Calculated properties

the reaction SiH2I2* → SiHI2* + H* on Si-terminated NbSi2(10-12) | harmonic transition-state theory on optB88-vdW//rev-vdW-DF2 (remark: the same calculation in rev-vdW-DF2 missed its lab check on barriers; an adsorbate has partly split; the barrier may be far too high, as the top wasn't joined to the reactant; it probably has a faster way to split; no saddle, as the path falls straight to the products; further bonds break past the saddle) | log10 of the forward rate constant in s⁻¹ (200 °C): 7.9 | log10 of the forward rate constant in s⁻¹ (300 °C): 8.7 | log10 of the forward rate constant in s⁻¹ (400 °C): 9.3
monoclinic gallia, C_{O}-Ge_{Ga}, charge 0, spin 1/2, on the Ga site with 4 O at a mean 1.84 Å and the O site with 3 Ga at a mean 1.87 Å, about C1 symmetry, nucleus: O with 1 Ge at 1.79 Å and 2 Ga at 1.98 to 2.03 Å, 2.97 Å from the atom with the most spin | HSE06 (remark: the sign means little, as η is near 1) | quadrupole coupling eQVzz/h of ¹⁷O: 5.55 MHz | field-gradient asymmetry η: 0.90
bulkward diffusion of B at tetragonal-phase MoSi₂(110) (Mo/Si termination), 1.9 B atoms/nm², from its most stable site up to 2.15 Å deep to that 2.15 to 4.3 Å deep | RPBE + harmonic transition-state theory on rescaled rev-vdW-DF2 geometries and vibrations (remark: not checked against measurements; metastable, as a structure with a displaced host atom lies lower; the saddle leads to a state with a displaced host atom) | log10 of the rate constant in s⁻¹ (200 °C): -6.6 | log10 of the rate constant in s⁻¹ (300 °C): -3.2 | log10 of the rate constant in s⁻¹ (400 °C): -0.8
wurtzite-type Al₀.₇₅Sc₀.₂₅N containing O at 6.25% of anion sites and charge-balancing cation vacancies at 2.08% of cation sites, (0001) film at -2% biaxial strain, one quasi-random Al35Sc12N45O3 cell, uniform polarization reversal through the layered hexagonal structure | PBEsol (remark: the same calculation in r2SCAN+rVV10 missed its lab check; real films switch at far lower fields) | intrinsic coercive field from the path's steepest slope (forward): 32.9 MV/cm | intrinsic coercive field from the path's steepest slope (backward): 32.2 MV/cm
4H-silicon carbide, Be_{C}, 4H polytype, charge +3, spin 1/2, on the quasi-cubic site of C, about C1 symmetry, nucleus: C with 1 Be at 1.83 Å and 4 Si at 1.89 to 1.95 Å, 4.94 Å from the atom with the most spin | DD-PBE0 on HSE06 geometries | isotropic ¹³C hyperfine coupling a: 34.2 MHz | axial ¹³C hyperfine coupling b (A∥ = a + 2b): 6.47 MHz | net spin on the atom (in its Voronoi cell): 0.067 electrons
silicon (No. 227), cleavage fracture along a (111) sheet of Fe_i defects, 1.95 Fe per nm² or 1 per 4 primitive cells of the plane, neutral cell, cut between atomic planes 2.36 Å apart | r2SCAN (remark: on a k-mesh that may miss the band edges) | calculated band gap (at a rigid opening of 0.25 Å): 0.22 eV | calculated band gap (at a rigid opening of 0.45 Å): 0.21 eV | calculated band gap (at a rigid opening of 0.53 Å): 0.21 eV | calculated band gap (at a rigid opening of 0.65 Å): 0.22 eV | calculated band gap (at a rigid opening of 0.9 Å): 0.22 eV | calculated band gap (at a rigid opening of 1.4 Å): 0.26 eV
clean (001)-oriented slab of monoclinic ZrO₂, etch step CF3I(g) → CF3 (on 1 O and 1 Zr) + I (on 2 Zr), with the surface's O-Zr formed (CF3I breaking its C-I bond), 1.07 nm² cell | r²SCAN+rVV10 (remark: the surface is metastable, as it has a lower form) | zero-point correction to the activation barrier (from the adsorbed state): -0.03 eV | zero-point correction to the transition-state energy (relative to the separated reactants): -0.01 eV | zero-point correction to the adsorption energy before reaction: 0.02 eV | zero-point correction to the reaction energy (from the separated reactants to the product): 0.05 eV
gaseous ZnMe(NHMe), name: methyl(methylamido)zinc | binary-encounter-Bethe (BEB) theory on G0W0 levels//ωB97X-D3(BJ) (remark: not checked against measurements) | electron energy at the peak of the ionization cross section: 81 eV
HfO₂ with the monoclinic P21/c structure and dual cation substitution by La (9.38%) and V (9.38%), stress-free, one quasi-random Hf26La3V3O64 cell | LDA (remark: not checked against measurements) | calculated band gap (counting any defect levels): 1.91 eV
polar orthorhombic (Pca21) HfO2 with La on 6.25% of the cation sites and compensating vacancies on 1.56% of the O sites, (001) film at +1% biaxial strain, one quasi-random Hf30La2O63 cell, uniform polarization reversal with oxygen crossing the cation planes, through Pbcm | PBEsol (remark: not checked against measurements) | switching barrier: 157.6 meV per formula unit | energy of the reversed state relative to the start, with the dopants left in place: 5.7 meV per formula unit | spontaneous polarization (half the charge switched along c): 67.6 μC/cm²
the reaction Co(acac)2* + O* → Co(acac)* + CH3C(O)2CHC(CH3)O* on Co(0001), acac: acetylacetonate | harmonic transition-state theory on RPBE//rev-vdW-DF2 (remark: only an estimate, as no saddle converged) | log10 of the forward rate constant in s⁻¹ (200 °C, per site at unit coverages): -13.9 | log10 of the forward rate constant in s⁻¹ (300 °C, per site at unit coverages): -9.2 | log10 of the forward rate constant in s⁻¹ (400 °C, per site at unit coverages): -6.0 | log10 of the backward rate constant in s⁻¹ (300 °C, per site at unit coverages): -3.5
amorphous 1:2:1 indium-gallium-zinc oxide, O atom (bonded to 1 In, 1 Ga and 2 Zn at 1.82 to 2.17 Å), defect-free, quenched sample 6 | HSE06 on r²SCAN geometries (remark: such values missed their lab check; a learned potential made the glass) | quadrupole coupling C_Q of ¹⁷O: 2.51 MHz
antipolar orthorhombic Hf₀.₅Zr₀.₅O₂ (Pbca) with 6.25 cat.% La, 3.12 cat.% Ce and charge-compensating oxygen vacancies (1.56% of O sites), stress-free, one quasi-random Zr15Hf14La2CeO63 cell | r²SCAN+rVV10 | volume per cation site: 34.24 Å³
(100)-oriented orthorhombic Hf₀.₅Zr₀.₅O₂ on amorphous SiO₂, Si atom (bonded to 3 O at 1.63 Å and 1 Si at 2.39 Å; 1.4 Å from the defect's centre; 3.3 Å into the amorphous SiO2 from the interface) at an O vacancy (charge 0; 3.0 Å into the amorphous SiO2 from the interface) in a stack | HSE06 ΔSCF (remark: atoms' shifts narrowly missed their lab check; one small model of the interface; the alloy is an ordered stand-in; the frozen core made Si's shifts 12% too large in test molecules) | core-level Si 2p binding-energy shift (relative to the mean line inside the amorphous SiO2 without the defect): -0.84 eV
Ga-Zn-O in the amorphous phase (Ga:Zn at. ratio 1:1), Ga atom (bonded to 4 O; 3.92 Å from the defect) at an O vacancy with one H 2.5 Å away (charge -1; as H on metal; the missing O was bonded to 1 Ga and 2 Zn; the metals nearest to the vacant site are Ga at 1.6 Å, Zn at 1.7 Å, Zn at 2.2 Å, Ga at 2.9 Å and Ga at 3.3 Å) | LAK on r²SCAN geometries (remark: such values missed their lab check; a learned potential made the glass; metals trap two of the electrons) | quadrupole coupling C_Q of ⁷¹Ga: -10.6 MHz
a shorted capacitor of wurtzite Al0.67Sc0.33N (0001) between Ru(0001) electrodes, 8 cation planes thick, ordered alloy with zigzag chains of the rarer cation, hcp Ru strained to fit the film, abrupt single-domain model, polarized from bottom to top, with one N moved from the film's outermost layer into the electrode at the bottom interface, one per 83 Å², neutral cell, planes counted from the interface that the polarization points away from | r²SCAN+rVV10 (remark: not checked against measurements) | density of states at the Fermi level in cation plane 1: 0.038 per eV per cation | density of states at the Fermi level in cation plane 2: 0.0043 per eV per cation | density of states at the Fermi level in cation plane 3: 0.00049 per eV per cation | density of states at the Fermi level in cation plane 4: 0.00011 per eV per cation | density of states at the Fermi level in cation plane 5: 0.00037 per eV per cation | density of states at the Fermi level in cation plane 6: 0.0014 per eV per cation
Cu self-diffusion along the coincidence interface of Cu(111) with O-terminated α-Al2O3(0001), matched at 13:4 surface cells, rotated by 13.9°, Al2O3 strained by -4.2% and -4.2% | RPBE (remark: the same calculation in r2SCAN missed its lab check; an idealized interface; may depend on the cell's width; not relaxed in its magnetic state) | migration barrier of the Cu vacancy (along [-101]): 0.51 eV | migration barrier of the Cu vacancy (along [1-21]): 0.51 eV
CH3CH2I adsorbed on Ir(111) precovered with 1.9 (MeCp) per nm², 1.61 nm² cell | optB88-vdW//rev-vdW-DF2 (remark: the same calculation in rev-vdW-DF2 missed its lab check on clean surfaces; the clean surface's cell may differ in width) | change in adsorption energy from the clean surface (positive if weaker): 0.08 eV
platinum dialuminide (No. 225), fluorite-type structure, under a constant hydrostatic tension of 2 GPa, in tension along [111], other stresses relaxed, stress and strain counted from the hydrostatic state | r2SCAN (remark: not checked against measurements; in r2SCAN an instability sets in before the peak) | ideal tensile strength (first peak of the true stress): 16.8 GPa | engineering tensile strain at the peak stress: 27.5 %
amorphous In-Zn oxide (In:Zn = 1:3), O atom (bonded to 4 Zn; 3.28 Å from the defect) at an O vacancy holding two H (charge +2; as one H on metal and a hydroxyl; the missing O was bonded to 1 In and 3 Zn; nearest metals In at 1.9 Å, Zn at 2.2 Å, Zn at 2.2 Å, Zn at 2.3 Å and In at 3.3 Å) | r2SCAN (remark: not checked against measurements; a learned potential made the glass; without the cell's charged background, about 0.2 eV higher per unit of positive charge; with the core hole its sign may differ) | initial-state O 1s binding-energy shift (relative to its element's mean in the defect-free film): 0.21 eV | initial-state O 1s binding-energy shift (relative to the same atom without the defect): 0.03 eV
CHCHO* + O* → CHCO* + OH* step on the (100) surface of Rh | rev-vdW-DF2 (remark: not checked against measurements) | reaction energy (each species adsorbed separately): -0.16 eV
the reaction CNC(CH3)NC* → CNC(CH2)NC* + H* on Ni(111) | rev-vdW-DF2 (remark: not checked against measurements) | reaction energy (each species adsorbed separately): 0.64 eV
AlH(CH3)2 adsorbed on Al-terminated γ-TiAl(110) precovered with 4.4 N(CH3)2 per nm², 1.37 nm² cell | rev-vdW-DF2 (remark: the layer rearranges into a higher form than its reference, and a lower one may exist; an adsorbed state may be short-lived) | shortest bond from adsorbate Al to surface Al: 2.61 Å | shortest bond from adsorbate Al to surface Ti: 2.78 Å | shortest bond from adsorbate C to surface Al: 2.49 Å | shortest bond from adsorbate H to surface Ti: 1.85 Å | longest Al-C bond length within the adsorbate: 2.08 Å | Al-H bond length within the adsorbate: 1.84 Å
polar Pca2₁ Hf₀.₅Zr₀.₅O₂ containing Ba on 3.12% of cation sites together with compensating O-site vacancies on 1.56% of O sites, (001) film at +2% biaxial strain, one quasi-random Zr16Hf15BaO63 cell, uniform polarization reversal with oxygen crossing the cation planes, through Pbcm | LDA (remark: not checked against measurements) | switching barrier: 140.2 meV per formula unit | energy of the reversed state relative to the start, with the dopants left in place: 0.6 meV per formula unit | spontaneous polarization (half the charge switched along c): 65.5 μC/cm²